Compound  Symmetry  Case  Method  Remark  γ$_{surf}$ [J m⁻²]
NiThSi (110)  I4$_{1}$md  5.7 Å thick  HSE06  doubtful: it includes the strain energy of another functional's geometry  1.6
CoRu$_{3}$V$_{4}$ (110)  P4/mmm  10.5 Å thick  optPBE-vdW  doubtful: it includes the strain energy of another functional's geometry  2.4
KPbBi  P63mc  (10-10) surface, 12.0 Å film  r²SCAN  -  0.5
CrV$_{2}$Ti (110)  P4/mmm  6.2 Å thick  PET-OMat-S (machine-learned potential)  -  2.2
WTi$_{6}$O$_{12}$ (10-11)  R-3  11.3 Å thick  r²SCAN+D3(BJ)  doubtful: it includes the strain energy of another functional's geometry  1.4
Li$_{3}$ClI$_{2}$ (100)  Imm2  8.6 Å thick  revTPSS  doubtful: it includes the strain energy of another functional's geometry  0.1
LiK$_{5}$Sb$_{2}$ (10-10)  R-3m  8.6 Å thick  r²SCAN+D3(BJ)-ATM+SOC  doubtful: it includes the strain energy of another functional's geometry  0.4
ZnMg$_{3}$O$_{4}$ (100)  Imm2  5.2 Å thick  r²SCAN  -  1.3